Computed values

an O vacancy with added N near the interface of amorphous HfO2 on amorphous InGa3Zn2O8, 0.1 Å into the amorphous HfO2 from interface 2
functional: TASK
remark: one site in one model; shallow levels aren't counted; includes a wider rearrangement of the stack; its depth differs with its charge
thermodynamically stable charge state with EF at the valence band maximum of amorphous InGa3Zn2O8: 4 e
q(EF = E_CBM), a-InGa3Zn2O8: -1 e